Calculated properties

AmOBr, sheet; PBEsol+U; maximum spin magnetic moment on a single atom 5.319 μ_B
CaLa2RuO6 (space group P21/c); r2SCAN+D3(BJ)-ATM; maximum spin magnetic moment on a single atom 1.305 μ_B
Ga3Al2PAs4 (space group P1), Al_As⁰ (site 4 of 4), 30-atom cell; PBEsol+D3(BJ); maximum spin magnetic moment on a single atom 0.000 μ_B
BaTb2PdO5 (space group P4/mbm); PBEsol; maximum spin magnetic moment on a single atom 5.797 μ_B
Mn3ReO6 (space group P21/c), (0 1 0)-oriented surface, 5.2 Å film; PBEsol (remark: not the ground state; doubtful: the result may have an error that comes from the set-up or the analysis); maximum spin magnetic moment on a single atom 3.922 μ_B
MnPdO4, sheet; PBEsol; maximum spin magnetic moment on a single atom 2.582 μ_B
ZnCrPO5 (space group P-1); r2SCAN+rVV10; maximum spin magnetic moment on a single atom 2.470 μ_B
Rh2Pd13 (space group P-1); r²SCAN (remark: doubtful: a missing or small moment may come from starting with too little spin, or none); maximum spin magnetic moment on a single atom 0.001 μ_B
Mn2SCl2 (space group C2/m); TASK; maximum spin magnetic moment on a single atom 4.557 μ_B
BaAg2VS4 (space group I222), (0 1 0)-oriented surface, 3.5 Å film; PBEsol; maximum spin magnetic moment on a single atom 0.887 μ_B
RbCrVCl6 (space group P312), (11-20)-oriented surface, 9.3 Å film; HSE06; maximum spin magnetic moment on a single atom 2.922 μ_B
LaCrSe3 (space group Pnma); HSE06; maximum spin magnetic moment on a single atom 3.091 μ_B
LiN3 (space group R-3m), O_N (1-fold site), 1 in 24; LDA (remark: doubtful: the cell's symmetry or starting geometry may have kept it from a lower structure); maximum spin magnetic moment on a single atom 0.329 μ_B
NaTl2CrCl6 (space group P-3m1); TASK; maximum spin magnetic moment on a single atom 3.187 μ_B
HfZr3S4Se4 (space group P1), V_Se⁰ (site 4 of 4), 24-atom cell; TASK; maximum spin magnetic moment on a single atom 0.356 μ_B
Cs2PaF7 (space group C2/c), neutral H interstitial, 40-atom cell; r²SCAN (remark: doubtful: differences from other cells or methods may come from unequal k-meshes, smearings or other settings); maximum spin magnetic moment on a single atom 0.382 μ_B
Ca4BiTe2I (space group I4/mmm), Si substituting for Bi, 1 in 4; r²SCAN (remark: doubtful); maximum spin magnetic moment on a single atom 0.407 μ_B
CuSiO3 (space group Pmma); LDA (remark: not the ground state); maximum spin magnetic moment on a single atom 0.614 μ_B
NiTeO4 (space group Imma); TASK (remark: not the ground state); maximum spin magnetic moment on a single atom 1.666 μ_B
Sr2CoCuP2 (space group P-6m2), (11-20)-oriented surface, 5.9 Å film; HSE12s; maximum spin magnetic moment on a single atom 1.934 μ_B
Mg2CuAs2O8 (space group P-1); HLE16; maximum spin magnetic moment on a single atom 0.511 μ_B
Ca2VMnO7 (space group Cm); PBEsol; maximum spin magnetic moment on a single atom 1.391 μ_B
Ba2RuO2Se2 (space group C2/m); r2SCAN+rVV10; maximum spin magnetic moment on a single atom 1.246 μ_B
Sr2CuP2O8 (space group C2/m), (0 0 1)-oriented surface, 6.3 Å film; optB88-vdW (remark: not the ground state); maximum spin magnetic moment on a single atom 0.561 μ_B